orthorhombic CoAsS [Pmn2_1] | DFT-LDA | lowest optical phonon frequency at Γ (imaginary shown as negative): 161.9 cm⁻¹
monoclinic Ba4Pb2BiAsSb2 [Pm], on the lattice of Ba4Hg2BiAsSb2 | DFT (PBEsol) | lowest optical phonon frequency at Γ (imaginary shown as negative): 20.47 cm⁻¹
rhombohedral ordered Ga0.8Al0.2P0.6As0.4 [R3m], -1.5% biaxial strain in the (10-10) plane | DFT (PBEsol) | lowest optical phonon frequency at Γ (imaginary shown as negative): 44.87 cm⁻¹
RbAgAlF6 [C2], on the lattice of RbAgGaF6 | PET-MAD-S 1.6 (machine-learned potential) | lowest optical phonon frequency at Γ (imaginary shown as negative): 55.33 cm⁻¹
tetragonal ordered CuS0.5Te0.5 [I-42d] | PET-MAD-S 1.6 (machine-learned potential) | lowest optical phonon frequency at Γ (imaginary shown as negative): 68.57 cm⁻¹
BaCu4As2 [Cmmm], +1.2% biaxial strain in the (100) plane | PET-OMAD-S (machine-learned potential) | lowest optical phonon frequency at Γ (imaginary shown as negative): 21.03 cm⁻¹
orthorhombic K2PdS2 (potassium palladium sulfide) [Cmc2_1] | r2SCAN meta-GGA | lowest optical phonon frequency at Γ (imaginary shown as negative): 24.23 cm⁻¹ | one-third of the trace of the high-frequency dielectric tensor: 5.048 | mean long-wavelength refractive index: 2.247
tetragonal ZrTi2Al2 intermetallic [P4/mbm] | HSE06 hybrid DFT | lowest optical phonon frequency at Γ (imaginary shown as negative): 106.2 cm⁻¹